First-principles data

Sr2Ag [I4/mmm] by DFT-HSE06 (remark: doubtful: it includes the strain energy of another functional's geometry) -> formation energy from the elements -0.1 eV atom⁻¹
SrAu2Te2 [P-3m1] by rev-vdW-DF2 -> formation energy from the elements -0.6 eV atom⁻¹
ordered In0.8Ga0.2Sb [I-4] by DFT-HSE06 -> formation energy from the elements -0.2 eV atom⁻¹
SrZrPbO5 [P-1] by SevenNet-0 (machine-learned potential) -> formation energy from the elements -2.3 eV atom⁻¹
TaMoRuPt [Pmmm] by PET-MAD-S 1.6 (machine-learned potential) -> formation energy from the elements -0.4 eV atom⁻¹
Ba2Ir2CoRhB4 [C222] by PET-OMat-S (machine-learned potential) -> formation energy from the elements -0.4 eV atom⁻¹
SrLaPSe [R3m] by MS2 -> formation energy from the elements -1.9 eV atom⁻¹
Ga2SbTeSe3 [Cm] by DFT-r2SCAN -> formation energy from the elements -0.4 eV atom⁻¹
LuBiO4 [C2/c] by r2SCAN+D3(BJ)-ATM -> formation energy from the elements -2.2 eV atom⁻¹
V2GaC [R3m] by DFT-HSE06 -> formation energy from the elements -0.6 eV atom⁻¹
Nb4Cu [Fmmm] by PET-OMAD-S (machine-learned potential) -> formation energy from the elements 0.0 eV atom⁻¹
CaH4O2BrCl [Cm] by DFT-HSE06 -> formation energy from the elements -1.5 eV atom⁻¹
Nb3W [Pm-3n] by MACE-MPA-0 (machine-learned potential) -> formation energy from the elements 0.0 eV atom⁻¹
SrMgPt2Sn [I-4m2] by DFT-HSE06 (remark: doubtful: it includes the strain energy of another functional's geometry) -> formation energy from the elements -0.9 eV atom⁻¹
BSiGeP [Cc] by r2SCAN+SOC (remark: doubtful: it includes the strain energy of another functional's geometry) -> formation energy from the elements -0.1 eV atom⁻¹
In2Al2SbAs3 [Cm] by SCAN+rVV10 -> formation energy from the elements -0.4 eV atom⁻¹
Ca3Nb2O8 [C2/m] by r2SCAN+D3(BJ)-ATM (remark: doubtful: it includes the strain energy of another functional's geometry) -> formation energy from the elements -3.2 eV atom⁻¹
ScCuSi [P63/mmc] by PET-MAD-S 1.6 (machine-learned potential) -> formation energy from the elements -0.7 eV atom⁻¹
ordered BaHf0.5Ti0.5RhP2 [C222] by r2SCAN-L -> formation energy from the elements -1.1 eV atom⁻¹
In2GaAlSb4 [Pm] by PET-OMat-S (machine-learned potential) -> formation energy from the elements -0.1 eV atom⁻¹
Na3HF2 [P-3m1] by DFT-r2SCAN -> formation energy from the elements -2.1 eV atom⁻¹
Ga3AsSb2 [Cmc21] by DFT-r2SCAN -> formation energy from the elements -0.3 eV atom⁻¹
ordered Pd3In1.5Ga0.5Mg [Cmmm] by rev-vdW-DF2 (remark: doubtful: it includes the strain energy of another functional's geometry) -> formation energy from the elements -0.6 eV atom⁻¹
MgZn3Te4 [P3m1] by PET-OMat-S (machine-learned potential) -> formation energy from the elements -0.6 eV atom⁻¹